- bare NiAl(110), ordered monolayer of the thiol C10H5F17S (R-SH → RS* + ½ H2, R = 1H,1H,2H,2H-perfluorodecyl), 2.47 molecules per nm², 2 per cell: r2SCAN+rVV10 on rev-vdW-DF2 geometries (remark: not checked against measurements) monolayer formation energy per molecule from the uncoated substrate and the vapor (negative values favorable) -1.98 eV, work function of the unfunctionalized surface 4.86 eV
- polar Pca2₁ phase of HfO₂ with 6.25 cat.% Al and 6.25 cat.% Ta, biaxially strained (0%) (001) film, single Hf₂₈Al₂Ta₂O₆₄ SQS, coherent polarization reversal, O-crossing path through Pbcm (cation planes traversed): DFT-PBEsol (remark: not checked against measurements) ΔE_sw (switching barrier) 163.7 meV per formula unit, reaction energy of polarization switching, E_final − E_initial, without dopant rearrangement 2.7 meV per formula unit, P_s = ΔP/2 along the c axis 73.4 μC/cm²
- AB-type thermal ALD of PtSi (A = Pt(CH₂CHCH₂)₂, B = SiH₄) on Si-terminated PtSi(011) (cell axes b < a < c), doses: 10 Pa for 2 s then 100 Pa for 10 s, with 5 s purges: a mean-field microkinetic model on optB88-vdW//rev-vdW-DF2 (worse than guessing on published processes) (remark: this model missed its lab check; growth from the precursor alone may be false; the model has no sink for the precursor's carbon, so any that stays limits growth; no sign that the precursor is stable; saturation is unsure, as dense layers rebuild the surface; a dose's limit may be the assumed depth at some temperatures; near this end, a gap in growth may be false, as a full layer can jam in the model) maximum ALD window temperature in a 50–400 °C scan 200 °C
- tetragonal PbTiO₃ (#99), Se on the O site (Se_{O}), Wyckoff 1b site, 1-fold coordinated by Ti, mean neighbour distance 1.76 Å: DFT (r2SCAN) nearest-neighbour Se–O distance, charge state +6 1.73 Å, displacement of Se from the lattice site in charge state +6 1.86 Å, nearest-neighbour Se–Ti distance, charge state +1 2.45 Å, displacement of Se from the lattice site in charge state +1 0.02 Å